First-principles data

substitutional Hf on the Mo site with an adjacent H adatom in freestanding single-layer 2H-MoS$_{2}$ was studied in HSE (remark: the same atoms are lower as another defect; such sites, shapes and spins missed their lab check), where its nearest-neighbour Hf–S distance in charge state +1 equals 2.46 Å, its Q$_{B}$(Hf) at q = +1 equals 1.99 e, its nearest-neighbour H–S distance in charge state +1 equals 1.35 Å, its height of the H atom above the outermost atomic plane (q = +1) equals 1.27 Å, its Q$_{B}$(H) at q = +1 equals 0.10 e and its net spin magnetic moment (q = 0) equals 1 Bohr magnetons.